crystal	space group	method	result
BaGe(AsO4)2	C2/m	r2SCAN meta-GGA	bulk modulus B 69 GPa
LaYIn3	Cmcm	r2SCAN meta-GGA	d(log moment)/d(log volume) -1.24; bulk modulus B 51.6 GPa
Ag2PtBr6	R-3	r²SCAN+rVV10 shifted to the HSE06 gap	long-wavelength refractive index 2.47; high-frequency dielectric constant 6.12; refractive index at a wavelength of 589 nm 3.08; Δn(λ → ∞) 0.055; birefringence Δn at 589 nm 0.188; photon energy at which the direct absorption coefficient reaches 1 μm⁻¹ 2.17 eV
Ca4Au3	R-3m	r2SCAN meta-GGA	absorption cross section per unit volume of a small sphere in water from 400 to 700 nm 49 μm²/μm³; absorption cross section per unit volume of a small sphere in water from 700 to 1350 nm 4.5 μm²/μm³